First-principles data

α-diboron trioxide
functional: PBE0
computed band gap: 9.2 eV
experimental value: band gap 9.0 eV (α, hexagonal)

SrAg2GeSe4 (I222, orthorhombic)
functional: r2SCAN+rVV10
magnetic moment per atom: 0.0 Bohr magnetons per atom

Ca3Co16GaO32 (P1, triclinic)
functional: r2SCAN+U
computed band gap: 1.2 eV

Ni5Cu2Sb (I4/mmm)
functional: r2SCAN meta-GGA
mass per unit volume: 9.62 g cm⁻³
ΔE vs. competing phases: 41 meV atom⁻¹
cohesive energy per atom: 4.22 eV/atom
total density of states (TDOS) at EF: 0.63 per eV per atom

Cd3BeS4 (I-42m, tetragonal)
functional: HSE06 hybrid DFT
magnetic moment per atom: 0.0 Bohr magnetons per atom

NaSrHg (I4/mmm, tetragonal)
functional: r2SCAN+rVV10
magnetic moment per atom: 0.0 Bohr magnetons per atom

Mg2GeO4 (Fd-3m)
functional: r2SCAN meta-GGA
depth of the in-gap state of the self-trapped hole: 1.87 eV
stabilisation energy of the self-trapped hole relative to the delocalised hole: 0.64 eV
depth of the small hole polaron state localised on oxygen: 1.87 eV

Ba2SmNbO6 (Fm-3m)
functional: r2SCAN meta-GGA
mass per unit volume: 6.49 g cm⁻³
ΔE vs. competing phases: 9 meV atom⁻¹
experimental value: density 6.666 g/cm³

Pr2MgSi2 (P4/mbm, tetragonal)
functional: r2SCAN meta-GGA
remark: 4f moments left out
magnetic moment per atom: 0.0 Bohr magnetons per atom

Ta5Te2 (I4/mmm, tetragonal), nonmagnetic calculation
functional: r2SCAN+rVV10
E_f: -0.2 eV/atom

Sr2Au3Sn (Pmm2, orthorhombic)
functional: r2SCAN+rVV10
mean atomic volume: 26 Å³/atom

thallium monochloride (TlCl) (Cmcm, orthorhombic)
functional: HSE06 hybrid DFT
computed minimum direct band gap: 3.06 eV
computed band-gap energy (incl. SOC): 2.81 eV
experimental value: TlCl (Pm-3m): smallest direct gap 3.42 eV; TlCl (cubic, Pm-3m): band gap 3.2 eV

marcasite FeTe2 (Pnnm), Ni on Fe's site
functional: the study of a defect (r2SCAN, along one configuration coordinate)
FWHM of the defect emission band at 300 K: 0.12 eV

HoIn(210) slab (Pm-3m, cubic)
functional: r2SCAN meta-GGA
surface energy σ: 1.1 J/m^2

Hf5C4N (Immm, orthorhombic), neutral nitrogen vacancy
functional: r2SCAN meta-GGA
change in total cell magnetization due to one vacancy: 0.00 μ_B

PrHf2F11 (Ibam, orthorhombic)
functional: r2SCAN meta-GGA
depth of the in-gap state of the self-trapped hole: 4.82 eV
stabilisation energy of the self-trapped hole relative to the delocalised hole: 1.94 eV

Al32C16TeSe7S8 (I-4, tetragonal)
functional: r2SCANh
mean atomic volume: 16 Å³/atom

La4Zn3Bi8 (I-42m)
functional: r2SCAN+rVV10
mean atomic volume: 29 Å³/atom

HfTa3C4 (Cmmm)
functional: r2SCAN meta-GGA
bulk modulus B0: 317 GPa

Na2Mn(SO4)2 (C2/c, monoclinic)
functional: r2SCAN+U+rVV10
computed minimum direct band gap: 5.03 eV

Rh6Sn4B (P63/mmc)
functional: r2SCAN meta-GGA
mass per unit volume: 9.74 g cm⁻³
ΔE vs. competing phases: -37 meV atom⁻¹
cohesive energy per atom: 5.19 eV/atom
total density of states (TDOS) at EF: 0.22 per eV per atom

Mg5Te4Se(01-11) slab (P3m1, trigonal)
functional: r2SCAN+rVV10
remark: perhaps lowered by a distortion
surface energy σ: 0.5 J/m^2

Nb2TcOs(110) slab (Fm-3m, cubic)
functional: r2SCAN meta-GGA
surface energy σ: 2.5 J/m^2

Ta4ZnB(001) slab (P4/mcc, tetragonal)
functional: r2SCAN meta-GGA
work function φ: 4.8 eV

InZr4N3(0001) slab (P6_3/mmc, hexagonal)
functional: r2SCAN meta-GGA
surface energy σ: 1.9 J/m^2

α-gallium sesquioxide(01-15) slab (R-3c, rhombohedral)
functional: r2SCAN+U
surface energy σ: 1.6 J/m^2

K2MoF5 (Pnma, orthorhombic)
functional: r2SCAN+rVV10
shear modulus: 18 GPa
elastic modulus (E): 45 GPa

Ag2ZnSiTe4 (I-4, tetragonal)
functional: r2SCAN meta-GGA
mass per unit volume: 5.69 g cm⁻³
ΔE vs. competing phases: -7 meV atom⁻¹
cohesive energy per atom: 2.85 eV/atom

HfTa2C3(010) slab (Immm, orthorhombic)
functional: RPBE
CO adsorption energy using the revised PBE functional of Hammer, Hansen and Nørskov: -0.58 eV

Nb5Ga2Sb(102) slab (I4/mcm, tetragonal)
functional: r2SCAN meta-GGA
surface energy σ: 2.2 J/m^2

tellurium pentoxide (Te2O5) (P2_1, monoclinic)
functional: r2SCAN+rVV10
mass per unit volume: 5.76 g cm⁻³
ΔE vs. competing phases: 1 meV atom⁻¹
cohesive energy per atom: 3.82 eV/atom
experimental value: density 5.69 g/cm³

Nd2Hg7 (P-3m1, trigonal)
functional: r2SCAN meta-GGA
mean atomic volume: 24 Å³/atom